Computed values

otherwise H-terminated C(111) diamond surface, reaction SiH3* → SiH2* + H* (decomposition of an adsorbed fragment; the group's H moves to a surface C atom that is two bonds from its site) at two neighbouring top atoms (C-SiH3 and bare C), 0.88 nm² cell
functional: r2SCAN+rVV10
length of the new H-C bond in the product: 1.11 Å

GeS$_{2}$ in the amorphous state, reaction Ge-S + HCl → Ge-Cl + H-S of one molecule with one Ge-S bond, at one 2.22 Å bond picked as typical, with the attacked Ge bonded to 4 S, and the leaving S to 2 Ge at an angle of 106° to the bond, with the molecule beside it, before it reacts
functional: r2SCAN+rVV10
remark: a learned potential made the glass
distance from the attacked Ge to the leaving S: 2.21 Å
distance from the attacked Ge to the molecule's Cl: 3.73 Å
distance from the molecule's Cl to the transferred H: 1.32 Å
distance from the leaving S to the transferred H: 3.33 Å

α-cristobalite SiO$_{2}$(101) surface with 4.9 single silanols/nm², etch step (*NH)2(*O)SiF + CH3F(g) → (*NH)2SiF2 + *OCH3 (CH3F breaking the Si-O back bond; NH in place of two of the site's O neighbours), 1.63 nm² cell
functional: HSE06-D3(BJ)//r2SCAN+rVV10
computed gap of the thin slab with its surface states (before the step): 6.77 eV
highest occupied level of the slab (before the step, relative to vacuum): -8.09 eV
lowest unoccupied level of the slab (before the step, relative to vacuum): -1.32 eV
computed gap of the thin slab with its surface states (after the step, with any gaseous product gone): 6.75 eV
highest occupied level of the slab (after the step, with any gaseous product gone, relative to vacuum): -8.06 eV
lowest unoccupied level of the slab (after the step, with any gaseous product gone, relative to vacuum): -1.30 eV

decomposition of surface-bound HCHO to surface-bound CH$_{2}$ and O on Ru(0001) with 2.9 coadsorbed CH$_{2}$CHCH$_{2}$ per nm², 1.02 nm² cell
functional: RPBE//rev-vdW-DF2
remark: any barrier to entering the layer is left out
energy of the transition state relative to the gas-phase reactant: 0.33 eV

free-standing (011) slab of polar orthorhombic (Pca21) Hf$_{0.5}$Zr$_{0.5}$O$_{2}$ with 8 cation layers, polar axis c, Hf and Zr in alternate planes, at -3% biaxial strain, bare
functional: r2SCAN+rVV10
remark: not checked against measurements; it may have no barrier to the lower form; only metastable; the k-mesh can miss a band edge
electron affinity (from the bulk band edge, polarization's positive face): 1.95 eV
electron affinity (from the bulk band edge, polarization's negative face): 3.40 eV

free-standing (110)-oriented anatase TiO$_{2}$ film (I41/amd, 12 cation layers thick), with 3 H2O taken up on each face per 25 Å² cell
functional: r2SCAN+rVV10
remark: not checked against measurements; some molecules are loosely bound and turn easily; sensitive to the arrangement of H
mean bond length of O bound to 2 cations (at the face with the higher vacuum level): 1.86 Å
mean Bader charge of O bound to 2 cations (at the face with the higher vacuum level): -1.11 e
mean bond length of OH bound to 1 cation (at the face with the higher vacuum level): 1.89 Å
mean Bader charge of OH bound to 1 cation (at the face with the higher vacuum level): -0.60 e
mean bond length of OH bound to 2 cations (at the face with the higher vacuum level): 2.06 Å
mean Bader charge of OH bound to 2 cations (at the face with the higher vacuum level): -0.64 e

near-interfacial V_O in a stack of nitrided SiO$_{2}$ on the polar basal planes of 4H-SiC, 2.3 Å into the amorphous SiO2 from interface 1, the Si face, (0001), of 4H-SiC against nitrided SiO2, total charge +1, reaction: Si-H-Si → Si-Si + H on a nearby anion
functional: r2SCAN + harmonic transition-state theory
remark: one path at one site in one model; a higher saddle may be missing; the products have a lower arrangement; only H's modes are counted; no tunnelling; not checked against measurements
kinetic isotope effect on the reverse rate, hydrogen over deuterium (at 125 °C): 3.2
kinetic isotope effect on the reverse rate, hydrogen over deuterium (at 400 °C): 2.1

orthorhombic TiSi (titanium monosilicide) [Pnma], migration of the sulfur interstitial, in the fastest direction, along [010]
functional: r2SCAN + harmonic transition-state theory
remark: not checked against measurements; most of the impurity would be trapped at vacancies, so a measured diffusivity would be lower
log10 of the diffusivity in m²/s (100 °C): -26.2
log10 of the diffusivity in m²/s (400 °C): -17.3
log10 of the diffusivity in m²/s (800 °C): -13.2
activation energy of diffusion (Arrhenius slope at 400 °C): 1.47 eV
log10 of the diffusion prefactor D0 in m²/s (400 °C): -6.3

unsupported ultrathin film of rutile-phase TiO$_{2}$ (P42/mnm) consisting of 6 cation planes parallel to (110), 2×1 cell, bare, doped with 2 Dy for Ti and 1 O vacancy per 38 Å² cell, dopants in the outermost cation layer
functional: LDA on r2SCAN+rVV10 geometries
remark: not checked against measurements; includes a lasting rearrangement of the host
solution energy (taking up bixbyite Dy2O3 and giving off rutile TiO2): 0.300 eV per Dy
change on doping in the vacuum-level step (face near the dopants minus far face): -0.49 eV

amorphous In-Ga oxide (In:Ga = 1:2), Ga atom (bonded to 4 O; 3.18 Å from the defect) at an O vacancy (charge +2; the missing O was bonded to 1 In and 2 Ga; nearest metals Ga at 1.8 Å, In at 2.1 Å, Ga at 2.6 Å, Ga at 3.2 Å and In at 3.3 Å)
functional: r2SCAN meta-GGA
remark: not checked against measurements; a learned potential made the glass; includes a lasting rearrangement of the glass; without the cell's charged background, about 0.2 eV higher per unit of positive charge; with the core hole its sign may differ
initial-state Ga 1s binding-energy shift (relative to its element's mean in the defect-free film): -0.18 eV
initial-state Ga 1s binding-energy shift (relative to the same atom without the defect): 0.03 eV

tetragonal (P42/nmc) ZrO2 with Ga on 3.12% of the cation sites and V on 3.12% of the cation sites, stress-free, one quasi-random Zr30GaVO64 cell
functional: HSE06 hybrid DFT
remark: not checked against measurements
computed band gap (counting any defect levels): 4.2 eV

gas-phase ion-pair formation e⁻ + AsCl2(NEt2) → AsCl2⁻ + NEt2⁺ (rearranged) + e⁻
functional: CCSD(T)//ωB97X-D3(BJ)
remark: not checked against measurements; a ground state's spin is unsure
thermochemical threshold energy at 0 K: 5.96 eV